{"formula": "bare β-Ga₂O₃(010)", "case": "ordered monolayer of the alcohol C4H10O (R-OH → RO* + H*, R = butyl, H* on a surface anion), surface density 1.46 molecules per nm², 1 in each cell", "xc": "rev-vdW-DF2", "remark": "this kind of calculation missed its lab check; includes a rearrangement of the surface", "monolayer thickness (from the uncoated surface's top atom to the molecules', not counting H) [Å]": 3.3}
{"formula": "Si₃Ge (space group P-4m2) with 4.17% of the Si atoms replaced by Tl (1.5×10²¹ cm⁻³)", "case": "ordered alloy, periodic neutral dopants, site beside 2 Si and 2 Ge, undoped r2SCAN lattice, site symmetry mm2", "xc": "r2SCAN meta-GGA", "remark": "not checked against measurements; another form is close in energy, and other methods may prefer it", "change from spin-orbit coupling in the Fermi level's depth in the band (undoped host with as many holes in rigid bands) [eV]": 0.037}
{"formula": "monoclinic ZrO2", "sg": "P21/c", "case": "C on O's site next to Ga on Zr's site, charge +2, spin 1/2, on the O site with 3 Zr at a mean 2.09 Å, about C1 symmetry, nucleus: Zr with 7 O at 2.05 to 2.30 Å, 3.47 Å from the atom with the most spin", "xc": "HSE06 hybrid DFT", "quadrupole coupling eQVzz/h of ⁹¹Zr [MHz]": -44.3, "field-gradient asymmetry η": 0.24, "net spin on the atom (in its Voronoi cell) [electrons]": 0.011, "net s spin on the atom (in its PAW sphere) [electrons]": 0.003, "net p spin on the atom (in its PAW sphere) [electrons]": 0.001, "net d spin on the atom (in its PAW sphere) [electrons]": 0.008}
{"formula": "AlCl₃ adsorbed on the Al-terminated RuAl(100) surface precovered with 14.9 Al atoms/nm²", "case": "slab area 1.07 × 10⁻¹⁴ cm² per cell", "xc": "RPBE//rev-vdW-DF2", "remark": "the same calculation in rev-vdW-DF2 missed its lab check on clean surfaces; the layer is metastable", "adsorption energy (negative if bound) [eV]": -0.79, "change in adsorption energy from the clean surface (positive if weaker) [eV]": 0.89}
{"formula": "MoHCp(CO)3 adsorbed on Mo(110) precovered with 11.4 O per nm²", "case": "slab area 1.75 × 10⁻¹⁴ cm² per cell", "xc": "optB88-vdW//rev-vdW-DF2", "remark": "the same calculation in rev-vdW-DF2 missed its lab check on clean surfaces; a bond is so stretched that an adsorbate may be little more than its pieces; it may split as it lands; an adsorbed state may be short-lived; the layer has a lower arrangement that the search missed", "change in adsorption energy from the clean surface (positive if weaker) [eV]": 2.45}
{"formula": "cleavage of CO₂* into CO* and O* on Ir(111) with 7.8 CO per nm² preadsorbed", "case": "slab area 1.03 × 10⁻¹⁴ cm² per cell", "xc": "harmonic transition-state theory on r²SCAN+rVV10//rev-vdW-DF2", "remark": "the same calculation in rev-vdW-DF2 missed its lab check on clean surfaces' barriers; the layer rearranges into a higher form than its reference, and a lower one may exist", "log10 of the forward rate constant in s⁻¹ (200 °C)": 2.6, "log10 of the forward rate constant in s⁻¹ (300 °C)": 4.1, "log10 of the forward rate constant in s⁻¹ (400 °C)": 5.1, "log10 of the backward rate constant in s⁻¹ (300 °C, per site at unit coverages)": 3.3, "log10 of the reaction probability per collision from the gas (300 °C, if the layer doesn't block it)": -8.5}
{"formula": "monoclinic hafnium oxide", "case": "Si_Hf–Vac_Hf complex, charge -3, C1 symmetry, local vibrational mode: the 2nd highest of 3, mainly a stretch of O-Si", "xc": "RPBE at r²SCAN's lattice", "remark": "its lab check passed, but had no case like this", "harmonic wavenumber [cm-1]": 987}
{"formula": "Ru atom inserted into amorphous Sc₂O₃", "case": "defect charge 0, energetically preferred site of each cell, arithmetic mean over cells", "xc": "r2SCAN meta-GGA", "remark": "a learned potential made the glass", "Bader charge of Ru [e]": 0.27, "net spin moment [μB]": 0.0}
{"formula": "the reaction RhCl(CO)2* → Rh(CO)2* + Cl* on Si-terminated MnP-type RhSi(011) (axes b < a < c) precovered with 12.6 H per nm²", "case": "1.58 nm² cell", "xc": "harmonic transition-state theory on optB88-vdW//rev-vdW-DF2", "remark": "the same calculation in rev-vdW-DF2 missed its lab check on clean surfaces' barriers; the layer rearranges into a higher form than its reference, and a lower one may exist; it may split as it lands; may be too fast, as any rise to the separated fragments isn't counted", "log10 of the forward rate constant in s⁻¹ (200 °C)": 9.0, "log10 of the forward rate constant in s⁻¹ (300 °C)": 9.5, "log10 of the forward rate constant in s⁻¹ (400 °C)": 10.0}
{"formula": "N on O's site in amorphous Ga-Zn oxide (Ga:Zn = 2:1)", "xc": "r2SCAN meta-GGA", "remark": "a learned potential made the glass; not checked against measurements, and a related check on crystals missed; a single hole may be bound too weakly", "standard deviation over sites of the transition level (+1/0) [eV]": 0.29, "standard deviation over sites of the transition level (0/-1) [eV]": 0.35, "standard deviation over sites of the transition level above valence band (+1/0) [eV]": 0.30, "standard deviation over sites of the transition level above valence band (0/-1) [eV]": 0.45}
{"formula": "amorphous Ga-Zn oxide (Ga:Zn = 5:1)", "case": "O atom (neighbours Ga at 1.82 Å (which has 4 O), Ga at 1.92 Å (5 O), Ga at 1.98 Å (5 O)), defect-free, quenched sample 6, 1 eV broadening, energy scale calibrated to ZnO's measured peak", "xc": "LAK with a full core hole on r²SCAN geometries", "remark": "such values missed their lab check; a learned potential made the glass", "onset of the O K-edge absorption (where the cross-section reaches 0.25 Mb) [eV]": 532.58, "centroid of the O K-edge absorption (over 528 to 548 eV) [eV]": 538.78, "peak energy of the O K-edge absorption (1st of 3 peaks) [eV]": 534.3, "peak energy of the O K-edge absorption (2nd of 3 peaks) [eV]": 539.6, "peak energy of the O K-edge absorption (3rd of 3 peaks) [eV]": 542.9}
{"formula": "gaseous InMe2(tBu)", "case": "name: (tert-butyl)dimethylindium", "xc": "G0W0@ωB97X-D3(BJ)//ωB97X-D3(BJ)", "remark": "not checked against measurements", "binding energy of occupied level 14 (counted from the highest, with levels of like energy grouped) [eV]": 23.9, "binding energy of occupied level 15 (counted from the highest, with levels of like energy grouped) [eV]": 25.0}
{"formula": "Ni(CH2CHCH2)2 adsorbed on Ni/Si-terminated NiSi(111) precovered with 2.6 N(CH3)2 per nm²", "case": "1.16 nm² cell", "xc": "r²SCAN+rVV10//rev-vdW-DF2", "remark": "the same calculation in rev-vdW-DF2 missed its lab check on clean surfaces; the layer rearranges into a higher form than its reference, and a lower one may exist; it binds differently on the clean surface", "change in adsorption energy from the clean surface (positive if weaker) [eV]": 1.70}
{"formula": "amorphous ternary oxide containing indium and gallium in a mole ratio of 1 to 1", "case": "O atom (bonded to 1 In and 3 Ga; 3.52 Å from the defect) at interstitial H (charge -1; as a hydroxyl; nearest metals Ga at 2.4 Å, In at 2.7 Å, In at 2.8 Å, Ga at 3.0 Å and Ga at 3.1 Å)", "xc": "r2SCAN meta-GGA", "remark": "such values missed their lab check; a learned potential made the glass; it may ionize in a larger cell; metals trap two of the electrons, and in HSE06 such forms are almost never as stable as charge +1; the sign means little, as η is near 1", "quadrupole coupling C_Q of ¹⁷O [MHz]": -3.64, "field-gradient asymmetry η": 0.94}
{"formula": "Co atom inserted into amorphous MgAl₂O₄", "case": "defect charge -1, EF at mid-gap, mean over cells (lowest-energy site in each)", "xc": "r²SCAN+rVV10 on r²SCAN geometries", "remark": "not checked against measurements; a learned potential made the glass", "solution energy (against bulk Co) [eV]": 4.50, "solution energy (against a free Co atom) [eV]": -0.39}
{"formula": "second transition state in the aqueous cleavage of the W-N bond of WO2(OH)-NHWO2OH (a cluster model of the oxidised surface of a nitride of W) by HO2⁻ (keeping its O-O bond)", "case": "3 further explicit waters, etchant at 1 mol/L, a path on which the metal first binds the new group; at this point: H transfer", "xc": "ωB97M-V/SMD//B3LYP-D4", "W-N Wiberg bond order (bond to the leaving group)": 0.26, "intrinsic atomic orbital charge on the central W [e]": 2.03, "intrinsic atomic orbital charge on the leaving N [e]": -0.96}